MACE-MPA-0 (machine-learned potential) run on V4Ni4PbSi3 (space group #215) finished: heat of formation = -0.13 eV/atom
LDA run on InGa2Bi3 (space group #156) (remark: doubtful: it includes the strain energy of another functional's geometry) finished: heat of formation = 0.07 eV/atom
rVV10 run on PdP2 (space group C2/c) (remark: doubtful: it includes the strain energy of another functional's geometry) finished: heat of formation = -0.38 eV/atom
LDA run on TaW2PtSe8 (space group #187) (remark: doubtful: it includes the strain energy of another functional's geometry) finished: heat of formation = -0.46 eV/atom
SevenNet-0 (machine-learned potential) run on Hg6PAs3 (space group #166) (remark: doubtful: it relaxed to a cell whose proportions differ from the given one's by over 8%) finished: heat of formation = 0.32 eV/atom
r2SCAN run on SrNaInHg (space group #129) finished: heat of formation = -0.36 eV/atom
PET-MAD-S 1.6 (machine-learned potential) run on Ta2Ti2CN3 (space group #25) finished: heat of formation = -1.43 eV/atom
WC run on BiScO3 (space group R-3c) finished: heat of formation = -2.45 eV/atom